DFT results

With DFT-r2SCAN, we obtain for HfZnSi2 (Pmm2) a net spin moment of 0.0 μ_B/atom. Calculations on NbF4 (C2/m) with r²SCAN+rVV10 yield a net spin moment of 0.0 μ_B/atom. Calculations on Sr3CrF8 (Immm) with r²SCAN+U yield a net spin moment of 0.0 μ_B/atom. Calculations on CrHfO5 (Pnna) with r²SCAN+rVV10 yield a net spin moment of 0.0 μ_B/atom.